{"formula": "K2Au3", "sg": "R-3m", "case": "sodium interstitial defect (Na_i)", "xc": "r²SCAN", "Na–host binding energy for a single guest atom [eV]": -0.05, "voltage on addition of one Na atom [V]": -0.05, "change in cell volume induced by one extra sodium atom [Å3]": 9.9, "change in total magnetic moment of the cell on adding one Na atom [μ_B]": 0.00, "energy above rivals with one Na atom added [meV per atom]": 66}